Calculated properties

Within r2SCAN-D4//ωB97X-D3(BJ), the gas-phase dissociation CrO2(OH)(OtBu) → CrO2(OtBu) + OH (remark: not checked against measurements; the double hybrid and the other functionals disagree) is found to have a dissociation energy at 0 K of 3.79 eV. Within r2SCAN-D4//ωB97X-D3(BJ), the gas-phase reaction Pt(NH2)(C5H7O2) → Pt(NH2) + C5H7O2 (acac: acetylacetonato) (remark: not checked against measurements) is found to have a dissociation energy at 0 K of 3.69 eV. Within B2GP-PLYP-D3(BJ)//ωB97X-D3(BJ), the gas-phase dissociation W(CO)5(thf) → W(CO)4(thf) + CO (thf: tetrahydrofuran) (remark: not checked against measurements) is found to have a dissociation energy at 0 K of 1.71 eV. the gas-phase dissociation Nb(SiMe3)Cl4 → NbCl4 + SiMe3 was studied in ωB97M-V//ωB97X-D3(BJ) (remark: not checked against measurements), where its dissociation energy at 0 K equals 1.62 eV. the gas-phase dissociation SnMe3(OSiH3) → SnMe2(OSiH3) + CH3 was studied in CCSD(T)//ωB97X-D3(BJ) (remark: not checked against measurements), where its dissociation energy at 0 K equals 2.99 eV. the gas-phase dissociation SiEt(OMe)3 → Si(OMe)3 + C2H5 was studied in CCSD(T)//ωB97X-D3(BJ) (remark: not checked against measurements), where its dissociation energy at 0 K equals 4.00 eV. gas-phase loss of an Cl atom from SbCl3(py), giving SbCl2(py) (py: pyridine) was studied in PBE0-D3(BJ)//ωB97X-D3(BJ) (remark: not checked against measurements), where its dissociation energy at 0 K equals 3.45 eV. the gas-phase dissociation Cu(Me-amd)2 → Cu(Me-amd) + Me-amd (Me-amd: N,N'-dimethylacetamidinato) was studied in PBE0-D3(BJ)//ωB97X-D3(BJ) (remark: not checked against measurements), where its dissociation energy at 0 K equals 2.93 eV. Within CCSD(T)//ωB97X-D3(BJ), the gas-phase dissociation SbH2(OtBu) → SbH(OtBu) + H (remark: not checked against measurements) is found to have a dissociation energy at 0 K of 2.71 eV. the gas-phase dissociation Mg(EtCp)(OH) → Mg(OH) + EtCp was studied in B2GP-PLYP-D3(BJ)//ωB97X-D3(BJ) (remark: not checked against measurements), where its dissociation energy at 0 K equals 3.45 eV. Within CCSD(T)//ωB97X-D3(BJ), the gas-phase dissociation InMe2(dmp) → InMe2 + dmp (dmp: 3-dimethylaminopropyl) (remark: not checked against measurements) is found to have a dissociation energy at 0 K of 3.37 eV. Within ωB97M-V//ωB97X-D3(BJ), the gas-phase dissociation SeH(NEt2) → Se(NEt2) + H (remark: not checked against measurements) is found to have a dissociation energy at 0 K of 2.70 eV.